Within DFT (r2SCAN), Ga2Zn4Y3 [C2/m] (remark: metallic, and in good metals electrons carry most of the heat) is found to have a ratio of bulk to shear moduli (K/G) of 1.43, a longitudinal elastic wave velocity (vl) of 4.96 km s⁻¹, a S-wave velocity VS of 2.98 km s⁻¹, a mean sound speed of 3.30 km s⁻¹, a ΘD of 362 K and a lower limit of lattice thermal conductivity of 0.82 W/m·K.
PbBa2AsP [P21/m] was studied in r2SCAN+rVV10, where its volume equals 36.4 Å^3/atom.
GaAuLa2 [Amm2] was studied in DFT (r2SCAN), where its formation energy from the elements equals -0.74 eV atom⁻¹.
Within r2SCAN+rVV10, La3GaBr3 [Pm-3m] is found to have a stiffness matrix element C11 of 125 GPa, a stiffness matrix element C12 of 10.5 GPa and a stiffness matrix element C44 of 14.8 GPa.
Within hybrid DFT (HSE06), C10H8N6 [P21] is found to have a computed direct band gap of 4.30 eV and a computed band gap with SOC of 3.93 eV.
Within r2SCAN+rVV10, Bi5MgLa2 [Cmmm] is found to have an EFG Vzz (La) of 0.92 ×10²¹ V/m², an asymmetry parameter of the electric field gradient at La of 0.98, an absolute value of eQV_zz/h at the lanthanum nucleus of 4.60 MHz, a La NQR frequency ν_NQR (highest line) of 0.883 MHz, an EFG Vzz (Mg) of 0.71 ×10²¹ V/m² and an asymmetry parameter of the electric field gradient at Mg of 0.94.
Within DFT (r2SCAN), ThCe2Sr3N6 [C2/m] is found to have a formation energy from the elements of -1.44 eV atom⁻¹.
KRbSiOSeS [P-1] was studied in r2SCAN+rVV10 shifted to the HSE06 gap, where its n∞ equals 1.83, its ion-clamped dielectric constant equals 3.36, its real refractive index (589 nm) equals 1.88, its optical anisotropy Δn in the long-wavelength limit equals 0.200, its optical anisotropy Δn (589 nm) equals 0.228 and its Abbe number equals 25.